Simulation summary

Crystal, Space group, Case, Method, Result
(001) bcc Mo surface, -, 4.7 Å film, DFT-PBE, mean nearest-neighbor separation 2.667 Å; extent of the slab's atomic coordinates along the surface normal 2.914 Å; closest atom–atom distance 2.667 Å
ZrSiC2, R3m, "(11-20) surface, 9.9 Å film", DFT-PBEsol, mean nearest-neighbor separation 1.934 Å; extent of the slab's atomic coordinates along the surface normal 8.649 Å; closest atom–atom distance 1.820 Å
SnGeO4, P21/c, "(001) surface, 10.2 Å film", DFT-PBEsol, mean nearest-neighbor separation 1.890 Å; extent of the slab's atomic coordinates along the surface normal 9.321 Å; closest atom–atom distance 1.790 Å
(001) B20 MnSi surface, -, 6.7 Å film, DFT-PBEsol, mean nearest-neighbor separation 2.325 Å; extent of the slab's atomic coordinates along the surface normal 5.264 Å; closest atom–atom distance 2.305 Å
(110) LiGaS₂ surface, #122, 10.0 Å film, DFT-PBE, mean nearest-neighbor separation 2.304 Å; extent of the slab's atomic coordinates along the surface normal 8.571 Å; closest atom–atom distance 2.167 Å
(001) MoSBr surface, #216, 15.1 Å film, DFT-PBE, mean nearest-neighbor separation 2.479 Å; extent of the slab's atomic coordinates along the surface normal 12.92 Å; closest atom–atom distance 2.310 Å
Hf₃ZrS₈, #164, "2D slab, 1 layer", PBE+D3(BJ), mean nearest-neighbor separation 2.543 Å; distance between the outermost atomic planes 2.909 Å; a-axis lattice constant 7.246 Å
(11-20) B₂NP surface, #160, 7.2 Å film, DFT (LDA), mean nearest-neighbor separation 1.621 Å; extent of the slab's atomic coordinates along the surface normal 6.570 Å; closest atom–atom distance 1.465 Å
(110) cubic Na₂S surface, -, 11.6 Å film, DFT-PBE, mean nearest-neighbor separation 2.790 Å; extent of the slab's atomic coordinates along the surface normal 9.152 Å; closest atom–atom distance 2.760 Å
tetradymite-type Bi2SeTe2, R-3m, "sheet, 1 layer", r2SCAN+D3(BJ), mean nearest-neighbor separation 3.050 Å; distance between the outermost atomic planes 7.243 Å; a-axis lattice constant 4.289 Å
(001) BaS₂ surface, #63, 12.0 Å film, DFT-PBEsol, mean nearest-neighbor separation 2.452 Å; extent of the slab's atomic coordinates along the surface normal 9.010 Å; closest atom–atom distance 2.126 Å
(110) TiSnS₄ surface, #74, 10.2 Å film, DFT-PBE, mean nearest-neighbor separation 2.396 Å; extent of the slab's atomic coordinates along the surface normal 8.449 Å; closest atom–atom distance 2.293 Å
(0001) InCu₃O₂ surface, #166, 13.0 Å film, DFT-PBEsol, mean nearest-neighbor separation 1.926 Å; extent of the slab's atomic coordinates along the surface normal 10.55 Å; closest atom–atom distance 1.815 Å
(100) PdNi surface, #12, 17.4 Å film, DFT-PBE, mean nearest-neighbor separation 2.543 Å; extent of the slab's atomic coordinates along the surface normal 15.36 Å; closest atom–atom distance 2.458 Å
(010) NiP surface, #61, 10.3 Å film, DFT-PBEsol, mean nearest-neighbor separation 2.203 Å; extent of the slab's atomic coordinates along the surface normal 8.540 Å; closest atom–atom distance 2.167 Å
WGeSi, I4mm, "(100) surface, 6.6 Å film", DFT-PBE, mean nearest-neighbor separation 2.593 Å; extent of the slab's atomic coordinates along the surface normal 5.210 Å; closest atom–atom distance 2.540 Å